Simulation summary

Q: What does HSE06+D3(BJ) give for a neutral gold vacancy defect (2-fold site) in AuTeH (No. 2) (36-atom host supercell, chemical potentials taken from the elemental phases) (remark: doubtful: it includes the strain energy of another functional's geometry)?
A: The formation energy is 0.92 eV.

Task: estimate the PET-MAD-S 1.6 (machine-learned potential) result for a neutral arsenic vacancy defect (site 6 of 7) in In3GaAl3As7 (No. 44) (28-atom host supercell, chemical potentials taken from the elemental phases).
Answer: formation energy 2.99 eV

Q: What does HSE06 hybrid DFT give for the (101) surface of η-Mn3N2 (I4/mmm) (10.9 Å film) (remark: not the ground state)?
A: The work function is 3.57 eV.

Task: estimate the GGA-PBEsol result for a neutral bismuth vacancy defect in NaLi2LaBi2 (No. 12) (24-atom host supercell, chemical potentials taken from the elemental phases).
Answer: formation energy 3.19 eV